Calculated properties

| Compound | Symmetry | Case | Functional | Result | observed |
|---|---|---|---|---|---|
| Ba₆Lu₃Cu₄InO₁₀Se₄ | Cm | - | HSE06 | calculated band gap with SOC 2.59 eV | - |
| Cs2NiTe2 | Cmmm | - | r2SCAN+rVV10 | density 5.46 g cm⁻³; energy relative to the most stable decomposition products 36 meV atom⁻¹; cohesive energy per atom 3.13 eV per atom | - |
| KCuO₂ | Cmcm | - | r2SCAN | magnetic moment 0.0 μ_B/atom | - |
| Ta₂O₅ | Cm | - | r2SCAN | density 8.03 g cm⁻³; energy relative to the most stable decomposition products 40 meV atom⁻¹; cohesive energy per atom 7.35 eV per atom | Ta2O5 (orthorhombic): density 8 g/cm³; Ta2O5 (phase not stated): cohesive energy 7.16 eV per atom (atomization enthalpy at 298 K, from measured heats, thermochemical cycle) |
| rhombohedral Al4C3 | R-3m | - | DD-r2SCANH | calculated bandgap energy 2.5 eV | band gap 2.0 eV (approximate value) |
| Sb4TeSe5 | P21/c | (010) surface | r2SCAN+rVV10 | surface energy per unit area 0.2 J m-2 | - |
| Rh₁₅IrAs₈ | P4̄2m | - | r2SCAN | E_f -0.5 eV per atom | - |
| Pr₃Sm₂Ge₃ | P6₃/mcm | (101̄2) facet | r2SCAN | surface energy per unit area 1.0 J m-2 | - |
| Cs3K3Ba4Ta2O12 | F222 | - | HSE06 | calculated Eg^dir 3.58 eV | - |
| TiNb₂B₄ | Immm | - | r2SCAN | density 6.45 g cm⁻³; energy relative to the most stable decomposition products 18 meV atom⁻¹; cohesive energy per atom 6.99 eV per atom; DOS(EF) 0.18 per eV per atom | - |
| CaLa₂Co₂ThO₈ | P4/mmm | - | HSE06 | magnetic moment 0.0 μ_B/atom | - |
| GdIn₇Se₂₀ | P1 | (101̄) facet | r2SCAN+rVV10 | surface energy per unit area 0.2 J m-2 | - |